Simulation summary

Formula; Case; Method; Se-B bond length (4 nearest B atoms) [angstrom]; Force constant k of the Se–B stretch (4 nearest B atoms) [eV/Å²]
cubic boron arsenide; substitutional Se on the As site, charge +1; HSE; 2.10; 5.3